Calculated properties

DFT-r2SCAN gives Ti₃As₄ in I4̄3d (remark: without LO-TO splitting) a top zone-centre optical mode of 241 1/cm.

DFT-r2SCAN gives BaSrGe₂O₆ in Fm3̄m (remark: without LO-TO splitting) a top zone-centre optical mode of 742 1/cm.

DFT-HSE06 predicts that HfZnCuAl in F-43m (remark: without LO-TO splitting) has a top zone-centre optical mode of 242 1/cm.

DFT-PBEsol predicts that Cs₄AuCuAs₂ in C2/m (at 6 GPa) (remark: without LO-TO splitting) has a top zone-centre optical mode of 298 1/cm.